Simulation summary

Fr3Mg2H7 (francium magnesium hydride) [I4/mmm, No. 139] by DFT-r2SCAN => closest Mg–H contact distance 1.92 Å, closest Fr–H contact distance 3.07 Å
Ni4GaAl intermetallic [C2/m, No. 12] by DFT-r2SCAN => absolute value of the nuclear quadrupole coupling constant of aluminum 2.18 MHz, highest-frequency Al NQR line 0.645 MHz
NiIr2Zn3 intermetallic [Cmmm, No. 65] by DFT-r2SCAN => worst-axis ρ_0λ 12.0 ×10⁻¹⁶ Ω m²
Tl2S [P31m] by r2SCAN+rVV10 shifted to the HSE06 gap => n_∞ 3.43, electronic part of the relative permittivity (ε_el) 11.8, index of refraction n for 589 nm light 4.46, static electronic birefringence 0.132, birefringence (λ = 589 nm) 0.834, photon energy at which the direct absorption coefficient reaches 1 μm⁻¹ 1.60 eV